r2SCAN+rVV10 predicts that Cs2PdI2Cl4 (space group I4/mmm) has a 11 component of the elastic stiffness tensor in Voigt notation of 30.7 GPa, a 12 component of the elastic stiffness tensor in Voigt notation of 19.3 GPa, a 13 component of the elastic stiffness tensor in Voigt notation of 5.7 GPa, a 33 component of the elastic stiffness tensor in Voigt notation of 58.7 GPa, a 44 component of the elastic stiffness tensor in Voigt notation of 7.3 GPa and a 66 component of the elastic stiffness tensor in Voigt notation of 18.2 GPa.

r2SCAN gives RuSeS (space group P213) a 11 component of the elastic stiffness tensor in Voigt notation of 376 GPa, a 12 component of the elastic stiffness tensor in Voigt notation of 58.2 GPa and a 44 component of the elastic stiffness tensor in Voigt notation of 93.0 GPa.

r2SCAN gives cubic Y₃AlO (space group Pm3̄m) a 11 component of the elastic stiffness tensor in Voigt notation of 161 GPa, a 12 component of the elastic stiffness tensor in Voigt notation of 53.7 GPa and a 44 component of the elastic stiffness tensor in Voigt notation of 55.3 GPa.

r2SCAN gives monoclinic Sr₈Cr₃N₈ (space group C2/m) a 46 component of the elastic stiffness tensor in Voigt notation of -0.9 GPa.

r2SCAN+U gives monoclinic Ca₂ScMoO₆ (space group C2/m) a 46 component of the elastic stiffness tensor in Voigt notation of -9.0 GPa.

r2SCAN predicts that triclinic Zr₂ON₂ (space group P1) has a 11 component of the elastic stiffness tensor in Voigt notation of 356 GPa, a 12 component of the elastic stiffness tensor in Voigt notation of 145 GPa, a 13 component of the elastic stiffness tensor in Voigt notation of 143 GPa, a 22 component of the elastic stiffness tensor in Voigt notation of 346 GPa, a 23 component of the elastic stiffness tensor in Voigt notation of 142 GPa and a 33 component of the elastic stiffness tensor in Voigt notation of 344 GPa.

r2SCAN predicts that monoclinic KCuPO₄·H₂O (space group P2₁/c) has a 44 component of the elastic stiffness tensor in Voigt notation of 25.8 GPa, a 55 component of the elastic stiffness tensor in Voigt notation of 14.5 GPa, a 66 component of the elastic stiffness tensor in Voigt notation of 16.2 GPa, a 15 component of the elastic stiffness tensor in Voigt notation of 10.5 GPa, a 25 component of the elastic stiffness tensor in Voigt notation of 7.2 GPa and a 35 component of the elastic stiffness tensor in Voigt notation of 7.9 GPa.

r2SCAN predicts that orthorhombic V₃Rh₂Ir₃ (space group Immm) has a 44 component of the elastic stiffness tensor in Voigt notation of 196 GPa, a 55 component of the elastic stiffness tensor in Voigt notation of 159 GPa and a 66 component of the elastic stiffness tensor in Voigt notation of 182 GPa.

r2SCAN predicts that Y2IrB6 (space group Pbam) has a 44 component of the elastic stiffness tensor in Voigt notation of 158 GPa, a 55 component of the elastic stiffness tensor in Voigt notation of 159 GPa and a 66 component of the elastic stiffness tensor in Voigt notation of 201 GPa.

r2SCAN+rVV10 gives triclinic C₁₅H₁₂BrFN₂O₄ (space group P1) a 44 component of the elastic stiffness tensor in Voigt notation of 3.5 GPa, a 55 component of the elastic stiffness tensor in Voigt notation of 6.7 GPa, a 66 component of the elastic stiffness tensor in Voigt notation of 5.2 GPa, a 14 component of the elastic stiffness tensor in Voigt notation of -0.8 GPa, a 15 component of the elastic stiffness tensor in Voigt notation of -2.0 GPa and a 16 component of the elastic stiffness tensor in Voigt notation of 0.0 GPa.

r2SCAN+U gives Na3CrF6 (space group P21/c) a 11 component of the elastic stiffness tensor in Voigt notation of 87.1 GPa, a 12 component of the elastic stiffness tensor in Voigt notation of 42.4 GPa, a 13 component of the elastic stiffness tensor in Voigt notation of 29.7 GPa, a 22 component of the elastic stiffness tensor in Voigt notation of 108 GPa, a 23 component of the elastic stiffness tensor in Voigt notation of 31.8 GPa and a 33 component of the elastic stiffness tensor in Voigt notation of 91.7 GPa.

r2SCAN gives orthorhombic Mg₃Pd₃Au₂ (space group Pmmm) a 44 component of the elastic stiffness tensor in Voigt notation of 75.3 GPa, a 55 component of the elastic stiffness tensor in Voigt notation of 58.3 GPa and a 66 component of the elastic stiffness tensor in Voigt notation of 69.6 GPa.

r2SCAN gives VMn2Al3 (space group P4mm) a 11 component of the elastic stiffness tensor in Voigt notation of 135 GPa, a 12 component of the elastic stiffness tensor in Voigt notation of 77.3 GPa, a 13 component of the elastic stiffness tensor in Voigt notation of 65.6 GPa, a 33 component of the elastic stiffness tensor in Voigt notation of 182 GPa, a 44 component of the elastic stiffness tensor in Voigt notation of 112 GPa and a 66 component of the elastic stiffness tensor in Voigt notation of 95.9 GPa.

r2SCAN predicts that Ti4PN3 (space group P63/mmc) has a 11 component of the elastic stiffness tensor in Voigt notation of 437 GPa, a 12 component of the elastic stiffness tensor in Voigt notation of 136 GPa, a 13 component of the elastic stiffness tensor in Voigt notation of 154 GPa, a 33 component of the elastic stiffness tensor in Voigt notation of 470 GPa and a 44 component of the elastic stiffness tensor in Voigt notation of 202 GPa.

r2SCAN predicts that cubic Y₄NiAg (space group F4̄3m) has a 11 component of the elastic stiffness tensor in Voigt notation of 90.5 GPa, a 12 component of the elastic stiffness tensor in Voigt notation of 43.7 GPa and a 44 component of the elastic stiffness tensor in Voigt notation of 25.6 GPa.

r2SCAN predicts that tetragonal TaNb₂O₆ (space group P4₂/mnm) has a 11 component of the elastic stiffness tensor in Voigt notation of 327 GPa, a 12 component of the elastic stiffness tensor in Voigt notation of 249 GPa, a 13 component of the elastic stiffness tensor in Voigt notation of 159 GPa, a 33 component of the elastic stiffness tensor in Voigt notation of 399 GPa, a 44 component of the elastic stiffness tensor in Voigt notation of 99.3 GPa and a 66 component of the elastic stiffness tensor in Voigt notation of 261 GPa.

r2SCAN+rVV10 predicts that SeF4 (space group P212121) has a 44 component of the elastic stiffness tensor in Voigt notation of 1.3 GPa, a 55 component of the elastic stiffness tensor in Voigt notation of 4.4 GPa and a 66 component of the elastic stiffness tensor in Voigt notation of 10.9 GPa.

r2SCAN gives monoclinic Ba₇Pd₄Au (space group Cm) a 44 component of the elastic stiffness tensor in Voigt notation of 4.5 GPa, a 55 component of the elastic stiffness tensor in Voigt notation of 9.9 GPa, a 66 component of the elastic stiffness tensor in Voigt notation of 14.9 GPa, a 15 component of the elastic stiffness tensor in Voigt notation of -2.3 GPa, a 25 component of the elastic stiffness tensor in Voigt notation of -0.4 GPa and a 35 component of the elastic stiffness tensor in Voigt notation of 0.7 GPa.

r2SCAN gives Ti2Ta2C3 (space group C2/m) a 11 component of the elastic stiffness tensor in Voigt notation of 435 GPa, a 12 component of the elastic stiffness tensor in Voigt notation of 145 GPa, a 13 component of the elastic stiffness tensor in Voigt notation of 136 GPa, a 22 component of the elastic stiffness tensor in Voigt notation of 482 GPa, a 23 component of the elastic stiffness tensor in Voigt notation of 115 GPa and a 33 component of the elastic stiffness tensor in Voigt notation of 400 GPa.

r2SCAN+rVV10 predicts that CrTe2 (space group Cmce) (remark: elastically unstable) has a 44 component of the elastic stiffness tensor in Voigt notation of -4.0 GPa, a 55 component of the elastic stiffness tensor in Voigt notation of 16.2 GPa and a 66 component of the elastic stiffness tensor in Voigt notation of 21.0 GPa.

r2SCAN predicts that hexagonal Hf₃Ni₂Cu₄ (space group P6̄2m) has a 11 component of the elastic stiffness tensor in Voigt notation of 231 GPa, a 12 component of the elastic stiffness tensor in Voigt notation of 117 GPa, a 13 component of the elastic stiffness tensor in Voigt notation of 138 GPa, a 33 component of the elastic stiffness tensor in Voigt notation of 197 GPa and a 44 component of the elastic stiffness tensor in Voigt notation of 70.6 GPa.

r2SCAN gives Pd3Pt3Ag2 (space group C2/m) a 46 component of the elastic stiffness tensor in Voigt notation of -2.3 GPa.

r2SCAN+rVV10 gives triclinic C₁₆H₄₈Si₈ (space group P1̄) a 45 component of the elastic stiffness tensor in Voigt notation of -0.6 GPa, a 46 component of the elastic stiffness tensor in Voigt notation of -0.4 GPa and a 56 component of the elastic stiffness tensor in Voigt notation of 0.1 GPa.

r2SCAN predicts that rhombohedral Rb₂PbCr₂O₈ (space group R3̄m) has a 11 component of the elastic stiffness tensor in Voigt notation of 63.7 GPa, a 12 component of the elastic stiffness tensor in Voigt notation of 33.8 GPa, a 13 component of the elastic stiffness tensor in Voigt notation of 28.4 GPa, a 33 component of the elastic stiffness tensor in Voigt notation of 80.9 GPa, a 44 component of the elastic stiffness tensor in Voigt notation of 18.4 GPa and a 14 component of the elastic stiffness tensor in Voigt notation of -0.2 GPa.